First-principles data

## Ni (Fm-3m)
DFT (PBEsol) results
crystallographic density Dx: 9.373 g cm⁻³
average nearest-neighbor distance: 2.450 angstrom
a-axis length: 3.465 angstrom
mean bond length between the Ni site and its 12 nearest neighbours: 2.450 angstrom
measured: density = 8.9 g/cm³ (cubic, 293 K), a = 3.52 Å (fcc, 298 K)

## ordered ZnSe₀.₅Te₀.₅ (P4̄m2)
DFT (PBE) results
crystallographic density Dx: 5.286 g cm⁻³
average nearest-neighbor distance: 2.553 angstrom
a-axis length: 4.223 angstrom
length of lattice vector c: 5.942 angstrom
mean bond length between the Zn site and its 4 nearest neighbours: 2.583 angstrom

## C1 Si3 (R3m)
DFT (PBE) results
crystallographic density Dx: 2.680 g cm⁻³
average nearest-neighbor distance: 2.035 angstrom
a-axis length: 3.414 angstrom
length of lattice vector c: 17.73 angstrom
mean first-shell distance at the Si site: 2.145 angstrom

## tungsten nitride WN (P6₃/mmc)
DFT (PBEsol) results
crystallographic density Dx: 16.48 g cm⁻³
average nearest-neighbor distance: 2.177 angstrom
a-axis length: 2.826 angstrom
length of lattice vector c: 5.764 angstrom
mean bond length between the W site and its 6 nearest neighbours: 2.177 angstrom
measured: WN (hexagonal, P-6m2): density = 15940 kg/m³

## PbSnS2 (Pmc21)
rev-vdW-DF2 results
crystallographic density Dx: 6.372 g cm⁻³
average nearest-neighbor distance: 2.675 angstrom
a-axis length: 4.109 angstrom
b: 4.281 angstrom
length of lattice vector c: 11.56 angstrom
smallest separation between any lead atom and another atom: 2.823 angstrom
measured: PbSnS2 (teallite, Pnma): density = 6.36 g/cm³ (measured on mineral)

## hcp Sc (P6₃/mmc)
DFT (PBEsol) results
crystallographic density Dx: 3.157 g cm⁻³
average nearest-neighbor distance: 3.168 angstrom
a-axis length: 3.279 angstrom
length of lattice vector c: 5.079 angstrom
mean bond length between the Sc site and its 12 nearest neighbours: 3.223 angstrom
measured: density = 2.989 g/cm³ (hexagonal), a = 3.309, c = 5.268 Å (hexagonal close packed, 298 K, average of several determinations)

## CaIrO3-type NaMgF₃, started as Cmc21
DFT (r2SCAN) results
crystallographic density Dx: 3.177 g cm⁻³
average nearest-neighbor distance: 2.043 angstrom
a-axis length: 2.987 angstrom
b: 9.966 angstrom
length of lattice vector c: 7.326 angstrom
smallest separation between any magnesium atom and another atom: 1.966 angstrom
measured: NaMgF3 (orthorhombic perovskite, Pnma): density = 3.058 g/cm³ (298 K)

## As1 Ca1 Cd1 Cl1 (P6̄m2)
DFT (PBEsol) results
crystallographic density Dx: 3.908 g cm⁻³
average nearest-neighbor distance: 2.680 angstrom
a-axis length: 4.641 angstrom
length of lattice vector c: 5.988 angstrom
mean bond length between the Ca site and its 5 nearest neighbours: 2.805 angstrom

## Cu2OSe (P3m1)
DFT (LDA) results
crystallographic density Dx: 6.509 g cm⁻³
average nearest-neighbor distance: 1.992 angstrom
a-axis length: 3.516 angstrom
length of lattice vector c: 15.87 angstrom
mean first-shell distance at the O site: 2.006 angstrom

## C3 Ge3 Hf2 Si4 (P3m1)
rev-vdW-DF2 results
crystallographic density Dx: 6.198 g cm⁻³
average nearest-neighbor distance: 2.122 angstrom
a-axis length: 3.305 angstrom
length of lattice vector c: 20.49 angstrom
mean first-shell distance at the Hf site: 2.267 angstrom

## intermetallic HfAg (P4/nmm)
DFT (r2SCAN) results
crystallographic density Dx: 12.37 g cm⁻³
average nearest-neighbor distance: 2.877 angstrom
a-axis length: 3.426 angstrom
length of lattice vector c: 6.550 angstrom
mean bond length between the Hf site and its 14 nearest neighbours: 3.147 angstrom

## Mg6 S5 Se1 (P3m1)
DFT (PBE) results
crystallographic density Dx: 2.252 g cm⁻³
average nearest-neighbor distance: 2.474 angstrom
a-axis length: 4.064 angstrom
length of lattice vector c: 19.85 angstrom
mean bond length between the Mg site and its 4 nearest neighbours: 2.487 angstrom